Simulation summary

## bare Nb(110), ordered monolayer of the thiol C6H6S (R-SH → RS* + ½ H2, R = phenyl), 4.34 molecules per nm², 2 per cell
rev-vdW-DF2 results
average number of molecule–surface bonds: 4 per molecule
average distance from the adsorbate's S to the surface Nb atoms it is bonded to: 2.59 angstrom